Simulation summary

When the (101) face of tetragonal SrGaAlSe4 (P4/nbm) (film thickness 12.0 Å) is calculated with PET-OMat-S+D3(BJ) (machine-learned potential), the surface energy γ is 0.7 J m-2.

When the (10-11) face of trigonal CoNi (P-3m1) (film thickness 6.2 Å) is calculated with GGA-PBEsol, the surface energy γ is 3.1 J m-2.

When the (110) face of zircon scandium orthovanadate (film thickness 7.2 Å) is calculated with GGA-PBEsol, the surface energy γ is 0.8 J m-2.

We ran r2SCAN+SOC on the (110) face of tetragonal ordered Cs0.2Rb0.8Br (I4/mmm) (film thickness 13.9 Å) (remark: doubtful: it includes the strain energy of another functional's geometry) and found that its surface energy γ is 0.1 J m-2.

When the (110) surface of Sr3BeN2O (P4/mmm) (13.2 Å film) is calculated with HSE06, the surface energy γ is 0.6 J m-2.

When the (001) face of tetragonal MoNi2 (I4/mmm) (film thickness 5.4 Å) is calculated with GGA-PBEsol, the surface energy γ is 2.5 J m-2.

When the (010) surface of Cu2CdIn2Se5 (Cm) (4.1 Å film) is calculated with SevenNet-l3i5 (machine-learned potential), the surface energy γ is 0.3 J m-2.

When the (100) face of tetragonal LaRhPdIn2 (P4/nmm) (film thickness 4.5 Å) is calculated with GGA-PBEsol, the surface energy γ is 0.9 J m-2.

When the (110) face of tetragonal Ca2LaNi (P4mm) (film thickness 10.0 Å) is calculated with HSEsol (remark: doubtful: it includes the strain energy of another functional's geometry), the surface energy γ is 0.6 J m-2.

We ran HSE06 on the (110) face of cubic HfTiMoCo (F-43m) (film thickness 6.6 Å) (remark: doubtful: it includes the strain energy of another functional's geometry) and found that its surface energy γ is 2.6 J m-2.

We ran r²SCAN on the (101) face of tetragonal Mn4FeAl5 (P4/mmm) (film thickness 11.0 Å) (remark: doubtful: it includes the strain energy of another functional's geometry) and found that its surface energy γ is 1.8 J m-2.

We ran BEEF-vdW on the (001) face of orthorhombic WNiSi (Pnma) (film thickness 6.9 Å) (remark: doubtful: it includes the strain energy of another functional's geometry) and found that its surface energy γ is 2.7 J m-2.

When the (010) face of orthorhombic SrCuZn2Ga (Imm2) (film thickness 8.5 Å) is calculated with PET-MAD-S 1.6 (machine-learned potential), the surface energy γ is 1.0 J m-2.

When the (110) face of tetragonal MgZrN2 (I41/amd) (film thickness 4.7 Å) is calculated with r²SCAN, the surface energy γ is 3.1 J m-2.

When the (10-10) face of hexagonal BaAu5 (P6/mmm) (film thickness 8.0 Å) is calculated with r²SCAN, the surface energy γ is 1.0 J m-2.

When the (010) face of monoclinic K2Li2ThS4 (C2/m) (film thickness 4.1 Å) is calculated with r²SCAN, the surface energy γ is 0.5 J m-2.